Within DFT-HSE06, a neutral Ti self-interstitial ($\mathrm{Ti_{i}}$) in CGaTi$_3$ (Cmmm, no. 65) (30-atom supercell, referenced to the pure elements) (remark: doubtful: it includes the strain energy of another functional's geometry) is found to have an E$_f$ of 2.6 eV.
Within DFT-r2SCAN, a neutral Sc vacancy in Sc3RuCoGa4 (P3) (27-atom cell, from the pure elements) is found to have an E$_f$ of 3.3 eV.
A neutral Fe monovacancy ($\mathrm{V_{Fe}}$) in Fe$_2$LuSi$_2$ (I4/mmm, no. 139) (25-atom supercell, referenced to the pure elements) was studied in DFT-PBEsol, where its E$_f$ equals 1.7 eV.
A neutral Sn monovacancy ($\mathrm{V_{Sn}}$) in CuNiPd$_4$Sn$_2$ (Pmmm, no. 47) (32-atom supercell, referenced to the pure elements) was studied in DFT-PBEsol, where its E$_f$ equals 2.7 eV.
A neutral Ir vacancy in Ca2Ir3Si (R-3m) (24-atom cell, from the pure elements) was studied in vdW-DF (remark: doubtful: it includes the strain energy of another functional's geometry), where its E$_f$ equals 1.3 eV.
Within PET-OMat-S (machine-learned potential), a neutral Na monovacancy ($\mathrm{V_{Na}}$) in IrNaS$_2$ (P$\bar{3}$m1, no. 164) (36-atom supercell, referenced to the pure elements) is found to have an E$_f$ of 1.4 eV.
A neutral W monovacancy ($\mathrm{V_{W}}$) in ordered W$_{0.8}$Mo$_{0.2}$ (I4/m, no. 87) (in the tungsten-rich limit, using a cell of 25 atoms) was studied in DFT-HSE06 (remark: doubtful: it includes the strain energy of another functional's geometry), where its E$_f$ equals 4.1 eV.
Within BEEF-vdW, a neutral Ca monovacancy ($\mathrm{V_{Ca}}$) (site 2 of 2) in Ca$_2$IrSi (R3m, no. 160) (28-atom supercell, referenced to the pure elements) is found to have an E$_f$ of 2.2 eV.
Within r²SCAN+SOC, a neutral Lu vacancy in LuRhSn (P31m) (27-atom cell, from the pure elements) (remark: doubtful: it includes the strain energy of another functional's geometry) is found to have an E$_f$ of 3.6 eV.
Within DFT-r2SCAN, a neutral H monovacancy ($\mathrm{V_{H}}$) (site 2 of 2) in CuH$_2$O$_5$Se (P$\bar{1}$, no. 2) (36-atom supercell, referenced to the pure elements) is found to have an E$_f$ of 2.5 eV.
Within SevenNet-l3i5 (machine-learned potential), a neutral W monovacancy ($\mathrm{v_{W}}$) (site 1 of 2) in C$_8$Ta$_5$VW$_2$ (Cm, no. 8) (48-atom supercell, referenced to the pure elements) is found to have an E$_f$ of 2.0 eV.
Within SCAN+rVV10, a neutral Mg self-interstitial ($\mathrm{Mg_{i}}$) in Cd$_5$MgS$_2$Te$_4$ (Cm, no. 8) (24-atom supercell, referenced to the pure elements) (remark: doubtful: it includes the strain energy of another functional's geometry) is found to have an E$_f$ of 0.6 eV.
A neutral B interstitial in r-BN (R3m) (50-atom cell, B-rich) was studied in r²SCAN+rVV10, where its E$_f$ equals 6.8 eV.
A neutral Zn antisite on the Cd site ($\mathrm{Zn_{Cd}}$) (site 1 of 3) in Cd$_3$S$_4$TeZn$_2$ (Imm2, no. 44) (30-atom supercell, referenced to the pure elements) was studied in PET-OMAD-S (machine-learned potential), where its E$_f$ equals -0.2 eV.
A neutral Bi monovacancy ($\mathrm{V_{Bi}}$) in Bi$_2$In$_5$Te (Fmm2, no. 42) (32-atom supercell, referenced to the pure elements) was studied in r²SCAN+SOC (remark: doubtful: it includes the strain energy of another functional's geometry), where its E$_f$ equals 0.6 eV.
Within DFT-r2SCAN, a neutral Ga monovacancy ($\mathrm{V_{Ga}}$) (site 4 of 4) in AlAs$_2$Ga$_4$P$_3$ (Cm, no. 8) (30-atom supercell, referenced to the pure elements) is found to have an E$_f$ of 4.7 eV.